| crystal | space group | system | functional | computed bandgap energy [eV] |
|---|---|---|---|---|
| TaMnO2F4 | P4/mmm | 1 + 1 superlattice | r²SCAN+rVV10 | 0.0 |
| Ge2InGaBi2Se2 | P3m1 | 2 + 2 superlattice | r²SCAN+D3(BJ) | 0.5 |
| orthorhombic Ba-Pt-Cu-Au compound BaPt2Cu2Au | Cccm | - | AM05 | 0.0 |
| tetragonal Lu6Al2CO | P4/mmm | 1/1 superlattice | r²SCAN-L | 0.0 |
| orthorhombic Ir-Ni compound IrNi3 | Imm2 | - | DFT-PBEsol | 0.0 |
| monoclinic Ba2Ca4SeTe5 | C2/m | - | LC-ωPBE | 6.6 |
| trigonal Zr-Ni-Cu-Al compound ZrNiCuAl | P-3m1 | - | DFT-HSE06 | 0.0 |
| rhombohedral Hf2CTe | R3m | - | HSE03 | 0.0 |